Simulation summary

formula & case & method & remark & activation barrier from the separately adsorbed reactants [eV] \\
\hline
hfac* + HCOOH* → Hhfac* + HCOO* on Ru(0001) & Hhfac: hexafluoroacetylacetone (enol), hfac: hexafluoroacetylacetonate & RPBE//rev-vdW-DF2 & a lower minimum lies just before the saddle & 0.23 \\
the reaction CH3OH* + Cl* → CH3O* + HCl* on Ir(111) & - & r²SCAN+rVV10//rev-vdW-DF2 & the same calculation in rev-vdW-DF2 missed its lab check & 1.54 \\
reaction Mo(CH2CHCH2)Cp(CO)2* + H* → MoCp(CO)2* + CH3CHCH2* on Mo(110) precovered with 11.4 H per nm² & 1.75 nm² surface supercell & optB88-vdW//rev-vdW-DF2 & the same calculation in rev-vdW-DF2 missed its lab check on clean surfaces' barriers; an adsorbed state may be short-lived; the path may rise further; only an estimate, as no saddle converged & 2.39 \\
reaction TiI4* + AlCl3* → AlCl3I* + TiI3* on the Al-terminated Al3Ti(110) surface & - & optB88-vdW//rev-vdW-DF2 & the same calculation in rev-vdW-DF2 missed its lab check; the program warned about an electronic state; only an estimate, as no saddle converged & 1.36 \\
the reaction Rh(EtCp)* + O* → Rh* + cyclo[C(CH2CH3)(O)CHCHCHCH]* on Rh(211) & - & r²SCAN+rVV10//rev-vdW-DF2 & the same calculation in rev-vdW-DF2 missed its lab check; the saddle is only one stage's, and another may be higher; DFT didn't follow the whole path; the slab's lower magnetic state isn't used & 2.18 \\
the reaction AlH3I* + Cu* → AlH2I* + CuH* on Cu(111) & - & optB88-vdW//rev-vdW-DF2 & the same calculation in rev-vdW-DF2 missed its lab check; a bond is so stretched that an adsorbate may be little more than its pieces & 0.17 \\
reaction Pt(acac)* + H* → Pt* + Hacac* on Si-terminated PtSi(011) (axes b < a < c) & Hacac: acetylacetone (enol), acac: acetylacetonate & optB88-vdW//rev-vdW-DF2 & the same calculation in rev-vdW-DF2 missed its lab check; the barrier may be far too high, as the path may not begin at the reactant's lowest pose & 2.02 \\
reaction H2* + Br* → HBr* + H* on Si-terminated hexagonal MoSi2(10-11) & - & rev-vdW-DF2 & this method missed its lab check; the surface itself rearranges; DFT didn't follow the whole path & 1.25 \\
surface reaction Zn(C2H5)(ads) + WCl5(ads) → Zn(C2H5)Cl(ads) + WCl4(ads) on W(110) & - & optB88-vdW//rev-vdW-DF2 & the same calculation in rev-vdW-DF2 missed its lab check; close to its periodic image, so may depend on the cell's size; only an estimate, as no saddle converged; a reactant or product has no intact minimum & 0.76 \\
CH3N(CH2)CH2CN(CH3)CH3* + O* → CH3N(CH)CH2CN(CH3)CH3* + OH* on Ni(111) & - & rev-vdW-DF2 & this method missed its lab check & 1.37 \\
surface step TiI2* + H* → TiI* + HI* on the N/Ti-terminated (100) face of TiN & - & optB88-vdW//rev-vdW-DF2 & the same calculation in rev-vdW-DF2 missed its lab check; the saddle is mainly another motion than the bond's breaking; the top lies below the separated reactants or products & 2.47 \\